DFT results

Si(100)-(2×1), with one F on each dimer atom, etch step (*Ge)2SiF2 + F2(g) → (*Ge)SiF3 + *GeF (F2 breaking the Si-Ge back bond; once the site has reacted with 1 F2; Ge in place of three of the site's Si neighbours), 1.18 nm² cell by r2SCAN+rVV10 (remark: a ligand bridges two atoms, which the equation doesn't show) → zero-point contribution to the reaction energy, referenced to the separated reactants and taken to the product 0.07 eV
amorphous SiO2 with a free OH coverage of 1.4 per nm², ligand transfer O* + SF4 → O-SF3* + F*, which hands F to a top Si atom (originally bonded to 4 O), 1.45 nm² cell by r2SCAN+rVV10 (remark: one patch of a glass that a learned potential made; other bonds change too; the site is in a strained three-membered ring; the surface is metastable, as it has a lower form) → zero-point contribution to the reaction energy, referenced to the separated reactants and taken to the product 0.06 eV
monoclinic-phase HfO2(-111) with no adsorbates, reaction Hf(NEtMe)4 → Hf(NEtMe)3* + NEtMe* (dissociative adsorption), 1.31 nm² cell by r2SCAN+rVV10 → ΔE_ZPE of the product state, referenced to the separated reactants 0.05 eV
clean In0.5Ga0.5As(001) β2(2×4), reaction 2 As (top layer) → As2(g) + a dimer vacancy (desorption of a group V dimer) at the two atoms of one dimer (bare As and bare As), the dimer is a top one, 2.75 nm² cell by r2SCAN+rVV10 (remark: for the first to leave a perfect terrace; one random arrangement of the alloy) → zero-point correction to ΔE_rxn, to the separated products -0.04 eV
FSG (SiOF) with 7 at.% F (modeled as Si36F8O68), reaction Si-F + HF → Si-F + HF of one molecule with one Si-F bond, at one 1.58 Å bond picked for a low transition state, with the attacked Si bonded to F at 1.58, O at 1.60, O at 1.61 and O at 1.61 Å, and the leaving F to Si at 1.58 Å, the 2nd of 2 such by r2SCAN+rVV10 (remark: the glass is a bond-switching model; an exchange, so it measures only a rearrangement of the glass) → change in zero-point energy on reaction, from the free gas and the empty glass to the reacted glass and the free by-product 0.00 eV
adsorbate-free m-ZrO2(-111), etch step *ZrBr + HBr(g) → *ZrBr-Br + H (on 1 O) (HBr splitting its H-Br bond; once the site has reacted with 1 HBr), 1.33 nm² cell by r2SCAN+rVV10 (remark: other bonds change too; the product isn't quite the equation's) → zero-point contribution to the reaction energy, referenced to the separated reactants and taken to the product 0.14 eV
otherwise H-covered Si(001)-2×1, reaction Ga(CH3)3(g) → Ga(CH3)2* + CH3* (dissociative adsorption) at neighbouring atoms of two dimers in one row (bare Ge and bare Ge), 2.36 nm² cell by r2SCAN+rVV10 → ΔE_ZPE of the product state, referenced to the separated reactants 0.05 eV
hydroxylated ZnO (wurtzite) (0001), 5.6 bridging OH/nm^2, reaction O-H* + HfCl4 → O-HfCl3* + HCl (first ligand exchange), 1.08 nm² cell by r2SCAN+rVV10 (remark: the polar slab has an unscreened field) → zero-point vibrational contribution to the energy of reaction, from isolated reactants to isolated products -0.08 eV
W(110) with 0.9 Br per nm² on its terrace, etch step *W + *Br → WBr(g) (the W is an adatom, and takes Br from the terrace), 1.13 nm² cell by r2SCAN+rVV10 (remark: the open-shell product is less sure) → ZPVE correction to the reaction energy to the isolated products -0.04 eV
Cu(100) + 3.9 Cl nm⁻² (terrace), etch step *CuCl + *Cl → CuCl2(g) (the Cu is an adatom, and takes Cl from the terrace), 1.01 nm² cell by r2SCAN+rVV10 (remark: the open-shell product is less sure) → ZPVE correction to the reaction energy to the isolated products -0.02 eV
clean Ir(111), reaction B2H6 → H* + B2H5* (dissociative adsorption), 1.02 nm² cell by r2SCAN+rVV10 (remark: other bonds change too) → ΔE_ZPE of the product state, referenced to the separated reactants -0.27 eV
monolayer WSe2, etch step F2(g) → 2 F (together on 1 Se) (F2 breaking its F-F bond), 1.51 nm² cell by r2SCAN+rVV10 → zero-point contribution to the reaction energy, referenced to the separated reactants and taken to the product 0.04 eV
β-Si3N4(0001) (NH2: 6.0 nm⁻², NH: 6.0 nm⁻²), etch step (*N)2(*NH)SiBr + HF(g) → (*N)2SiBrF···*NH2 (HF adding across the Si-N back bond (to *NH)), 1.50 nm² cell by r2SCAN+rVV10 (remark: other bonds change too; the product isn't quite the equation's) → vibrational zero-point correction to the product energy with respect to the infinitely separated reactants 0.13 eV
clean AlAs(001) β2(2×4), reaction 2 As (top layer) → As2(g) + a dimer vacancy (desorption of a group V dimer) at the two atoms of one dimer (bare As and bare As), the dimer is a top one, 2.57 nm² cell by r2SCAN+rVV10 (remark: for the first to leave a perfect terrace) → zero-point correction to ΔE_rxn, to the separated products -0.05 eV
bare Rh(111), reaction SiH2Cl2 → SiH2Cl* + Cl* (dissociative adsorption), 0.99 nm² cell by r2SCAN+rVV10 (remark: other bonds change too; r2SCAN+rVV10's magnetism here may be an artefact) → ΔE_ZPE of the product state, referenced to the separated reactants -0.06 eV
hydroxylated (111) surface of MgO with 13.1 bridging OH nm⁻², reaction O-H* + O-Mg(C5H5)* → (O)2Mg* + CpH (later ligand exchange; following O-H* + MgCp2 → O-Mg(C5H5)* + CpH; the grafted Mg is bonded to one O and two OH of the surface), 0.91 nm² cell by r2SCAN+rVV10 → zero-point correction to ΔE_rxn, to the separated products -0.01 eV
hydroxylated bixbyite In2O3(111), with 3.4 bridging OH per nm², reaction O-H* + In(NMe2)3 → O-In(NMe2)2* + HNMe2 (first ligand exchange), 1.78 nm² cell by r2SCAN+rVV10 (remark: the path is probably at a poor site) → zero-point vibrational contribution to the energy of reaction, from isolated reactants to isolated products 0.04 eV
otherwise H-covered 4H-SiC(0001) with bilayer steps, reaction BH2* → BH* + H* (decomposition of an adsorbed fragment; the group's H moves to a surface C atom that is two bonds from its site) at two neighbouring atoms of a step's edge (C-BH2 and bare C), 2.62 nm² cell by r2SCAN+rVV10 (remark: other bonds change too) → ZPE(final state) − ZPE(initial state) 0.09 eV
otherwise clean Ge(001)-(2×1) surface, reaction SiH2Cl* → SiH2* + Cl* (decomposition of an adsorbed fragment; the group's Cl moves to a surface Ge atom that is three or more bonds from its site, and its Si atom bonds to a surface Ge atom that is two bonds from its site) at the two atoms of one dimer (Ge-SiH2Cl and Ge-Cl), 2.56 nm² cell by r2SCAN+rVV10 (remark: a state with two lone dangling bonds may have a lower, spin-polarized form; other bonds change too) → ZPE(final state) − ZPE(initial state) -0.02 eV
Mo(110) with 8.0 F per nm² on its terrace, etch step *MoO2F + *F → MoO2F2(g) (the Mo is an adatom, and takes F from the terrace), 1.12 nm² cell by r2SCAN+rVV10 → ZPVE correction to the reaction energy to the isolated products 0.02 eV